Calculated properties

tantalum substituting for nickel at the Σ9 (221)[1-10] symmetric tilt grain boundary in CsCl-type NiAl, most stable site, solute coverage of 1 atom per 0.74 nm²; DFT (r2SCAN); shortest Ta-Ni distance from the solute 2.51 Å; shortest Ta-Al distance from the solute 2.61 Å; Bader charge of the Ta solute -0.61 e; Voronoi volume of the Ta solute 13.4 Å³